Computed values

crystal; space group; system; method; remark; result
monoclinic In6TeSSe4; Cm; -; DFT-LDA; doubtful: it includes the strain energy of another functional's geometry; E_f -0.48 eV/atom
orthorhombic TaWN2; Pmm2; -; GGA-PBE; -; density of states N(E) averaged over approximately EF ± 0.4 eV 0.383 states/eV per atom
hexagonal ditantalum nitride; P-31m; neutral tantalum vacancy, 27-atom simulation cell; rSCAN; -; density of states N(E) averaged over approximately EF ± 0.4 eV 0.334 states/eV per atom
monoclinic GaAlO3; -; -; MS2; doubtful: it includes the strain energy of another functional's geometry; E_f -2.65 eV/atom